Simulation summary

Crystal; Space group; Method; Remark; Magnetic moment per atom [μB per atom]
orthorhombic AlYGd; No. 62; DFT-r2SCAN; the magnetic order is undecided; 2.65
Pt2SnSe3; P-3m1; r2SCAN+rVV10; -; 0.00
tetragonal PdY₂BaO₅; No. 127; DFT-HSE06; -; 0.00
orthorhombic Ti₃GeO₈; No. 21; r2SCAN+rVV10; -; 0.00
ScIr32In15B32; C2/m; DFT-r2SCAN; -; 0.00
cubic Co₄ThLa; No. 216; DFT-PBEsol; -; 0.00
PbMg7Sc16O32; P-43m; r2SCAN0; -; 0.00
monoclinic Zn₃₁MgO₁₆S₁₆; No. 5; r2SCANh; -; 0.00
Ta2MoS6; P63/m; r2SCAN+rVV10; -; 0.00
La12Ag3MgGe4S28; P3; r2SCANh; the magnetic order is undecided; 0.02
tetragonal AuZr; No. 123; DFT-r2SCAN; -; 0.00
tetragonal BeSO₄ (beryllium sulfate); No. 82; DFT-HSE06; -; 0.00